Calculated properties

[phonons alone in r2SCAN, at 300 K] GaZr3N2 [P63/mmc]: mean free path of electrons at 300 K in r2SCAN, with any correction for spin-orbit coupling = 3.3 nm, phonon-limited resistivity at 300 K in r2SCAN, with any correction for spin-orbit coupling = 67.59 μΩ cm
[phonons alone in r2SCAN, at 300 K] LaNi2In2 [C2/m]: mean free path of electrons at 300 K in r2SCAN, with any correction for spin-orbit coupling = 6.5 nm, phonon-limited resistivity at 300 K = 25.69 μΩ cm
[phonons alone in r2SCAN, at 300 K] ordered Zr0.75Ti0.25N [R-3m]: mean free path of electrons at 300 K in r2SCAN, with any correction for spin-orbit coupling = 4.0 nm, phonon-limited resistivity at 300 K = 21.77 μΩ cm
[phonons alone in r2SCAN, at 300 K] Ru2Al3 [I4/mmm]: mean free path of electrons at 300 K in r2SCAN, with any correction for spin-orbit coupling = 22.3 nm, phonon-limited resistivity at 300 K in r2SCAN, with any correction for spin-orbit coupling = 8.39 μΩ cm
[phonons alone in r2SCAN, at 300 K] V5B6 [Cmmm]: mean free path of electrons at 300 K in r2SCAN, with any correction for spin-orbit coupling = 10.2 nm, phonon-limited resistivity at 300 K = 12.57 μΩ cm
[the Boltzmann equation for a metal (on r2SCAN's electron-phonon coupling, with PBEsol's spin-orbit correction)] TaNbSe [P4/nmm]: mean free path of electrons at 300 K in r2SCAN, with any correction for spin-orbit coupling = 3.3 nm, phonon-limited resistivity at 300 K in r2SCAN, with any correction for spin-orbit coupling = 104.31 μΩ cm, resistivity at 300 K of a square wire 8 nm wide in r2SCAN, with any correction for spin-orbit coupling = 111.8 μΩ cm, Drude lifetime of the electrons at 300 K in r2SCAN, with any correction for spin-orbit coupling = 5.6 fs, ratio of the highest to the lowest resistivity by direction in r2SCAN, with any correction for spin-orbit coupling = 3.51, phonon-limited resistivity at 300 K along the best direction in r2SCAN, with any correction for spin-orbit coupling = 79.44 μΩ cm
[phonons alone in r2SCAN, at 300 K] V3Al2C [P4132]: mean free path of electrons at 300 K in r2SCAN, with any correction for spin-orbit coupling = 2.7 nm, phonon-limited resistivity at 300 K in r2SCAN, with any correction for spin-orbit coupling = 96.74 μΩ cm
[the Boltzmann equation for a metal (on r2SCAN's electron-phonon coupling, with PBEsol's spin-orbit correction)] FeB-type hafnium monosilicide: mean free path of electrons at 300 K in r2SCAN, with any correction for spin-orbit coupling = 18.2 nm, phonon-limited resistivity at 300 K in r2SCAN, with any correction for spin-orbit coupling = 24.23 μΩ cm, resistivity at 300 K of a square wire 8 nm wide in r2SCAN, with any correction for spin-orbit coupling = 63.6 μΩ cm, Drude lifetime of the electrons at 300 K in r2SCAN, with any correction for spin-orbit coupling = 35.0 fs, ratio of the highest to the lowest resistivity by direction in r2SCAN, with any correction for spin-orbit coupling = 1.28, phonon-limited resistivity at 300 K along the best direction in r2SCAN, with any correction for spin-orbit coupling = 21.61 μΩ cm